We ran hybrid DFT (HSE06) on the (010) facet of monoclinic InBi2O4F (C2/m, monoclinic) (5.1-Å-thick slab) and found that its E_vac − E_VBM is 6.02 eV. When the (001) facet of monoclinic SnCo2Ge (P21/c, monoclinic) (10.7-Å-thick slab) is calculated with DFT-PBEsol, the work function Φ is 4.41 eV. When Ni substituting for Ru in RuCo6 (R-3m) (25% Ni) is calculated with optB86b-vdW, the density of states N(E) averaged over approximately EF ± 0.4 eV is 1.296 states/eV per atom, the spin polarization ratio near the Fermi energy is -41.33 %, the cell spin magnetic moment is 36.8 μ_B and the largest local magnetic moment (spin contribution) is 1.603 μ_B. When W at the Ru position (W_Ru) in B2 RuTi (Pm-3m, cubic) (sublattice concentration 1/16) is calculated with r2SCAN+SOC, the density of states N(E) averaged over approximately EF ± 0.4 eV is 0.307 states/eV per atom.